compound  space group  system  method  remark  result  lab value
trigonal Zr6CN  No. 163  P incorporated on the N sublattice, 1 out of 4  SG4  doubtful: it includes the strain energy of another functional's geometry  energy of substitution 1.59 eV  -
rhombohedral LaBiAl2O6  No. 146  Pb incorporated on the Bi sublattice, 1 out of 4  SOGGA11-X  -  computed widest band gap in the vicinity of the Fermi level 3.310 eV; computed E_LUMO − E_HOMO 2.577 eV; M_tot per cell 1 μ_B; largest on-site spin moment 0.287 μ_B  -
rhombohedral Pt6Ga8Ge  No. 148  (0001) face, thickness t = 10.5 Å  r2SCAN+SOC  -  work function Φ 4.28 eV  -
tetragonal La4Ni4Fe3RuAl8  No. 121  -  PBEsol  -  density of states N(E) averaged over approximately EF ± 0.4 eV 0.910 states/eV per atom; spin polarization around the Fermi energy -24.80 %; largest on-site spin moment 1.189 μ_B  -
tetragonal FeNi6Ge  No. 123  neutral Ni on the Ge site, 32-atom supercell, referenced to the pure elements  r²SCAN  -  formation energy E_f 1.05 eV  -
tetragonal RuCuAl4  No. 125  (101) face, thickness t = 11.7 Å  r²SCAN  -  density of states N(E) averaged over approximately EF ± 0.2 eV 0.405 states/eV per atom  -
rhombohedral sodium niobate  No. 161  -  HSE06  -  computed electronic band gap 4.27 eV  NaNbO3 (Pbcm): band gap = 3.4 eV (approximate typical value)
triclinic AlIn3Ga6P10  No. 1  -  HSE06  -  hole effective mass mh* harmonically averaged over directions 0.280 m_0; mixing energy relative to In2Ga3P5 and Al2Ga3P5 in the Imm2 structure 0.608 meV per atom  -
tetragonal Nb5Pd4As4  No. 87  (110) face, thickness t = 14.8 Å  HSE06  -  density of states N(E) averaged over approximately EF ± 0.2 eV 0.342 states/eV per atom  -
monoclinic SnGe13C2  No. 8  As incorporated on the Ge sublattice (site 1 of 13), 1 out of 39  r²SCAN  -  energy of substitution 0.72 eV  -
IrCo3Si2  Pmc21  neutral Si vacancy (10-fold site), 24-atom cell, from the pure elements  r2SCAN+rVV10  doubtful: it includes the strain energy of another functional's geometry  formation energy E_f 2.82 eV  -
tetragonal MnAu2Al  No. 123  neutral Mn on the Al site, periodic cell with 32 atoms  HSE12s  not the ground state  density of states N(E) averaged over approximately EF ± 0.4 eV 0.275 states/eV per atom; spin polarization around the Fermi energy -18.65 %; M_tot per cell 40.58 μ_B; largest on-site spin moment 4.569 μ_B  -
Ga4P3As  Cmc21  Ge substituting for As, 1 in 4  r²SCAN  -  a-axis lattice constant 7.716 Å; b lattice parameter 13.47 Å; cell length c 6.421 Å; average bond length at the dopant site (4 nearest neighbors) 2.417 Å; ΔV/V (per-atom volumes) 0.058 %  -
MgScS2  R-3m  neutral S interstitial, 28-atom cell  HSE06  -  density of states N(E) averaged over approximately EF ± 0.4 eV 0.249 states/eV per atom  -
monoclinic ZnHg3Se4  No. 8  -  MACE-MPA-0 (machine-learned potential)  -  compression modulus 42 GPa  -
monoclinic Ta3TiCu6Ga2  No. 8  -  PBEsol+DMFT  -  largest paramagnetic-state d-shell local moment at long times 0.384 μ_B; maximum equal-time d-shell moment 1.678 μ_B; ratio of the quasiparticle effective mass to the band mass 1.084  -